DFT results

formula; space group; method; result
cesium cobalt bromide CsCoBr₃; P6₃/mmc; r²SCAN+U+rVV10; "largest atomic moment 2.66 μB; magnetisation 0.00 T; lead of parallel spins over the best other order -5 meV per magnetic atom"
P2 S1 Se2; Cmc2₁; HSE06+D3; computed band gap 1.85 eV
Li-Sc-Tl compound LiScTl; P6̄m2; DFT-r2SCAN; "shear modulus 32.6 GPa; Young's modulus 81 GPa"
Ca-Lu-Mg-Ni compound CaLuMg₂Ni₈; R3m; DFT-r2SCAN; volume 13.7 Å³/atom